Calculated properties

## PtCuMo6 (Pm-3)
MACE-MPA-0 (machine-learned potential) results
ΔH_f: 0.01 eV atom⁻¹